With r2SCAN (VASP, on a learned potential's structure), we obtain for S diffusion along the Si²⁺-O-Si³⁺ bridge (no. 31, bond angle 153°) in model C of the Si(110)/SiO2 interface a migration barrier Em of 0.2 eV.
With r2SCAN (VASP, relaxed, arrangements: 3, test path: True), we obtain for Ge migration along Si¹⁺–Si²⁺–O in model C of the Si(110)/SiO2 interface (entry 38, Si–Si bond length 2.36 Å, Si–O–Si angle 139°) a migration barrier Em of 0.39 eV.